Calculated properties

layered hexagonal (held flat) AlN with Mg on 8.33% of the cation sites and Ti on 8.33% of the cation sites, clamped to the wurtzite phase's (0001) plane at 0% biaxial strain, one quasi-random Al40Mg4Ti4N48 cell; DFT-r2SCAN (remark: the same calculation in HSE06 missed its lab check); calculated energy gap (counting any defect levels) 1.33 eV
tin-doped Hf0.5Zr0.5O2 in the polar Pca2_1 phase, Sn on 12.5% of cation sites, no applied stress, one SQS realization with cell contents Hf14Zr14Sn4O64; DFT-r2SCAN (remark: not checked against measurements); calculated energy gap (counting any defect levels) 4.30 eV